Calculated properties

Pt_S in free-standing monolayer 1T-HfS2 / r2SCAN+rVV10 / stable charge state at midgap Fermi level 0.00 e
manganese substituting for molybdenum next to one hydrogen adatom in free-standing monolayer 2H-MoTe2 / rev-vdW-DF2 / stable charge state at midgap Fermi level 0.00 e